formula	symmetry	case	functional	result
ordered Ba$_{0.5}$Sr$_{0.5}$RuO$_{3}$	#139	-	r²SCAN	D$_{calc}$ 6.91 g/cc; decomposition energy ΔE$_{d}$ (compound minus competing phases) 30 meV/atom; cohesive energy 5.36 eV per atom; electronic density of states at the Fermi level N(E$_{F}$) 0.24 per eV per atom
V$_{2}$WRuP$_{4}$	#4	-	r²SCAN	D$_{calc}$ 7.77 g/cc; cohesive energy 5.32 eV per atom; electronic density of states at the Fermi level N(E$_{F}$) 0.475 per eV per atom
LaCoBr	#164	-	r²SCAN	D$_{calc}$ 5.54 g/cc; decomposition energy ΔE$_{d}$ (compound minus competing phases) 48 meV/atom; cohesive energy 4.40 eV per atom; electronic density of states at the Fermi level N(E$_{F}$) 0.30 per eV per atom
DyMg$_{7}$	#225	spin-paired calculation	GGA-PBE	D$_{calc}$ 2.78 g/cc; electronic density of states at the Fermi level N(E$_{F}$) 1.06 per eV per atom
FeNbO$_{4}$	#109	-	r²SCAN	D$_{calc}$ 5.31 g/cc; decomposition energy ΔE$_{d}$ (compound minus competing phases) 32 meV/atom; cohesive energy 6.10 eV per atom
Ba$_{2}$Au$_{2}$Te$_{2}$S	#166	-	GGA-PBE	D$_{calc}$ 6.78 g/cc; cohesive energy 3.65 eV per atom; electronic density of states at the Fermi level N(E$_{F}$) 0.03 per eV per atom
BaAg$_{2}$Cd(PO$_{4}$)$_{2}$	#12	spin-paired calculation	r²SCAN	D$_{calc}$ 5.74 g/cc; cohesive energy 4.78 eV per atom
CrP2O7	C2	-	r²SCAN+rVV10	D$_{calc}$ 3.50 g/cc; cohesive energy 5.36 eV per atom; electronic density of states at the Fermi level N(E$_{F}$) 0.128 per eV per atom